Computed values

LuPb₂AsSe₆ (#123) was studied in GGA-PBE, where its E_form equals -0.32 eV per atom.

CoPt₂Ni (#8) was studied in PET-OMat-S (machine-learned potential), where its E_form equals -0.08 eV per atom.

Within MACE-MPA-0 (machine-learned potential), Ir₄SiGe (#187) is found to have an E_form of -0.14 eV per atom.

Within MACE-MPA-0 (machine-learned potential), GaInO3 (R32) is found to have an E_form of -1.82 eV per atom.

Y3Ga2AlN6 (Cm) was studied in SevenNet-l3i5+D3(BJ) (machine-learned potential), where its E_form equals -1.12 eV per atom.

Within GGA-PBE, LaAuIn (#189) is found to have an E_form of -0.77 eV per atom.

Al₂PBi (#160) was studied in GGA-PBEsol, where its E_form equals -0.11 eV per atom.

SbInSe₂Te (#160) was studied in PET-OMAD-S+D3(BJ) (machine-learned potential), where its E_form equals -0.28 eV per atom.

W₂CuPt (#25) was studied in GGA-PBEsol, where its E_form equals 0.04 eV per atom.

Within r²SCAN, BaSrHf₂O₆ (#225) (remark: doubtful: it includes the strain energy of another functional's geometry) is found to have an E_form of -3.73 eV per atom.

Hg2SeTe (P-4m2) was studied in PET-OMat-S+D3(BJ) (machine-learned potential), where its E_form equals -0.11 eV per atom.

ScInN₂ (#123) was studied in GGA-PBE, where its E_form equals -0.73 eV per atom.

Ga₈P₅Bi₂Sb (#160) was studied in GGA-PBEsol, where its E_form equals -0.15 eV per atom.

ZrNb3Si4 (Pm) was studied in GGA-PBE (remark: doubtful: it includes the strain energy of another functional's geometry), where its E_form equals -0.64 eV per atom.

Within GGA-PBE, CoNiSi₄ (#123) is found to have an E_form of -0.44 eV per atom.

Within LDA, CuInHf₂O₆ (#123) (remark: doubtful: it includes the strain energy of another functional's geometry) is found to have an E_form of -2.32 eV per atom.

MgSnS₂ (#123) was studied in revPBE, where its E_form equals -0.75 eV per atom.

NbWS₄ (#187) was studied in PBE+D3(BJ), where its E_form equals -1.04 eV per atom.

Within GGA-PBE, TaWO₄ (#187) (remark: doubtful: it includes the strain energy of another functional's geometry) is found to have an E_form of -2.12 eV per atom.

CuTa₃O₈ (#59) was studied in PW91 (remark: doubtful: it includes the strain energy of another functional's geometry), where its E_form equals -2.46 eV per atom.

Ni₃Cu (#187) was studied in GGA-PBEsol, where its E_form equals 0.03 eV per atom.

Pb₂SeTe (#156) was studied in GGA-PBE, where its E_form equals -0.38 eV per atom.

Within PET-MAD-S 1.6 (machine-learned potential), Ru₃Ag (#71) is found to have an E_form of 0.57 eV per atom.

Sr2CrCoO6 (P4/mmm) was studied in GGA-PBE (remark: doubtful: it includes the strain energy of another functional's geometry), where its E_form equals -2.25 eV per atom.